First-principles data

- hydroxylated m-HfO₂(-111) slab with 2.3 singly coordinated and 2.3 bridge-bonded OH groups per nm² of surface, surface Hf atom (bonded to 7 O and H; 2.0 Å below the adsorbate-free surface's top heavy atom) beside intact adsorbed trisilylamine, at a coverage of 0.76/nm²: r2SCAN on r2SCAN+rVV10 geometries Bader charge of Hf (ground state) 2.62 e, Bader charge of Hf (with the core hole, counting its charge) 2.72 e